First-principles data

formula, symmetry, system, theory, remark, result, experimental value
Cs2Te2, Pbam, N on Te's site, r2SCAN+rVV10 with HSE06 band edges, -, transition level above valence band (+1/0) 0.36 eV; transition level below conduction band (+1/0) 1.47 eV; transition level above valence band (0/-1) 1.22 eV; transition level below conduction band (0/-1) 0.61 eV, -
tetragonal DyBi2O4I, #123, point defect Mg_Dy, r2SCAN with HSE06 band edges, 4f levels left out, transition level above valence band (0/-1) 0.01 eV; transition level below conduction band (0/-1) 2.15 eV, -
orthorhombic CdGaON, #29, point defect v_N, DD-RSH-CAM, -, transition level above valence band (+3/+1) 1.11 eV; transition level below conduction band (+3/+1) 0.97 eV, -
triclinic K2Au2SnS4 (potassium gold tin sulfide), #2, "point defect v_K, lattice site 2i, frac. coords [0.03, 0.26, 0.08]", r2SCAN+rVV10 with HSE06 band edges, further charges may be stable, transition level above valence band (0/-1) 0.58 eV; transition level below conduction band (0/-1) 2.09 eV, -
Cd3ZnO4, Pmn21, Al on Zn's site, r2SCAN with HSE06 band edges, "further charges may be stable; Its formation energy is below zero at every Fermi level, so either the crystal takes up this defect in bulk, or a competing phase that would limit it isn't listed", transition level above valence band (+1/0) 1.29 eV; transition level below conduction band (+1/0) 0.01 eV, -
monoclinic Ca4Nb2O9 (calcium niobium oxide), #14, "point defect v_O, reduced coordinates (0.48, 0.21, 0.22), position 4e", HSE06, further charges may be stable, transition level above valence band (+2/+1) 3.93 eV; transition level below conduction band (+2/+1) 1.02 eV; transition level above valence band (+1/0) 4.35 eV; transition level below conduction band (+1/0) 0.60 eV, -
monoclinic Cs2Pd(N3)4, #14, "point defect O_N, reduced coordinates (0.23, 0.52, 0.08), position 4e", r2SCAN with HSE06 band edges, -, transition level above valence band (+1/0) 1.47 eV; transition level below conduction band (+1/0) 1.53 eV; transition level above valence band (0/-1) 1.86 eV; transition level below conduction band (0/-1) 1.14 eV, -
cubic ZnBe3Se4 (zinc beryllium selenide), #215, point defect N_Se, r2SCAN with HSE06 band edges, -, transition level above valence band (0/-1) 0.19 eV; transition level below conduction band (0/-1) 3.37 eV, -
cubic HgCd3S4 (mercury cadmium sulfide), #215, point defect Li_Cd, HSE06, -, transition level above valence band (+1/-1) 0.50 eV; transition level below conduction band (+1/-1) 1.16 eV, -
α-Al2O3, #167, C_Al-C_O, PBE0, C_Al–C_O(+5) may not be converged; the host may rearrange around C_Al–C_O(+4); the host may rearrange around C_Al–C_O(+5); a level of C_Al–C_O may be missing, transition level above valence band (+5/+4) 1.61 eV, -
orthorhombic Li2GeO3, #36, point defect Sb_Ge, HSE06, -, transition level above valence band (+1/-1) 3.61 eV; transition level below conduction band (+1/-1) 2.06 eV, -
tetragonal ZrP2S6, #84, point defect H_i, DD-RSH-CAM, -, transition level above valence band (+1/-1) 2.19 eV; transition level below conduction band (+1/-1) 0.85 eV, -
monoclinic Sr6Y2Al4O15 (strontium yttrium aluminum oxide), #5, point defect Zr_Y, DD-RSH-CAM, further charges may be stable, transition level above valence band (+1/0) 6.59 eV; transition level below conduction band (+1/0) 0.88 eV; transition level above valence band (0/-1) 6.77 eV; transition level below conduction band (0/-1) 0.70 eV, -
hexagonal ZnO (zinc oxide), #186, "point defect Al_Zn, on the 2b lattice site, (x, y, z) = (1/3, 2/3, 0.17)", HSE06, -, transition level above valence band (+1/0) 2.41 eV; transition level below conduction band (+1/0) 0.03 eV, "ZnO (wurtzite, P63mc): defect level below the conduction band = 53 meV (for Al, donor, Zn site)"
rhombohedral Ba2NH, #166, point defect v_N, r2SCAN with HSE06 band edges, further charges may be stable, transition level above valence band (+3/+2) 0.43 eV; transition level below conduction band (+3/+2) 1.56 eV; transition level above valence band (+2/+1) 1.45 eV; transition level below conduction band (+2/+1) 0.53 eV, -
AgZn2GaSe4, I-42m, Si on Ga's site, r2SCAN with HSE06 band edges, -, transition level above valence band (+1/0) 1.82 eV; transition level below conduction band (+1/0) 0.02 eV, -